Calculated properties

[DFT-HSE06] cubic AlNiPdRh (F-43m), (110)-oriented surface, 4.2 Å film (remark: doubtful: it includes the strain energy of another functional's geometry): surface energy γ = 1.51 J/m2
[r²SCAN+rVV10] hexagonal SnNi2Sb (P-6m2), (11-20)-oriented surface, 5.9 Å film: surface energy γ = 1.49 J/m2
[N12-SX] rhombohedral Al4CdAs4Se (R3m), (11-20)-oriented surface, 4.0 Å film (remark: doubtful: it includes the strain energy of another functional's geometry): surface energy γ = 0.55 J/m2
[PET-OMat-S (machine-learned potential)] rhombohedral GaTi2N (R3m), (11-20)-oriented surface, 7.4 Å film: surface energy γ = 2.06 J/m2
[DFT-r2SCAN] tetragonal Sn2ZnLu (P4/nmm), (100)-oriented surface, 4.3 Å film: surface energy γ = 0.75 J/m2
[DFT-PBEsol] TaPd3 (P63/mmc), (10-10) surface, 14.2 Å film: surface energy γ = 1.99 J/m2
[MACE-MPA-0 (machine-learned potential)] rhombohedral SnPbSSe (R3m), (11-20)-oriented surface, 10.5 Å film (remark: doubtful: the cells may differ in a second way, such as a distortion that only some of them made, so their differences needn't come from the stated change): surface energy γ = 0.27 J/m2
[DFT-PBEsol] MoFe2Al (Fm-3m), (110) surface, 8.2 Å film (remark: not the ground state): surface energy γ = 2.56 J/m2
[DFT-PBEsol] rock-salt GaTe (Fm-3m), (001) surface, 17.4 Å film: surface energy γ = 0.30 J/m2
[r²SCAN+D3(BJ)-ATM] orthorhombic Cs3H2F (Immm), (001)-oriented surface, 19.6 Å film: surface energy γ = 0.28 J/m2
[Stillinger-Weber (force field)] tetragonal ordered Cd0.5Zn0.5S (P-4m2), (100)-oriented surface, 17.7 Å film: surface energy γ = 1.02 J/m2
[HISS] orthorhombic PbN3Br (Pnma), (010)-oriented surface, 4.2 Å film (remark: doubtful: it includes the strain energy of another functional's geometry): surface energy γ = 0.07 J/m2
[DFT-PBEsol] tetragonal Pd6LaTe2 (I4mm), (100)-oriented surface, 6.2 Å film: surface energy γ = 1.04 J/m2
[r²SCAN+SOC] hexagonal PdBaP (P63/mmc), (11-20)-oriented surface, 4.2 Å film: surface energy γ = 0.84 J/m2
[SevenNet-l3i5 (machine-learned potential)] monoclinic TiSrO3 (P21/m), (100)-oriented surface, 21.5 Å film: surface energy γ = 0.82 J/m2
[optPBE-vdW] rhombohedral Zn2Cd3SSe4 (R3m), (11-20)-oriented surface, 4.1 Å film (remark: doubtful: it includes the strain energy of another functional's geometry): surface energy γ = 0.35 J/m2